DFT results

Calculations on a (0001) slab of Er₅NiPb₃ (P6₃/mcm) (outermost layer Er₂Ni, subsurface Er₃Pb₃) with r2SCAN yield a work function of 2.59 eV.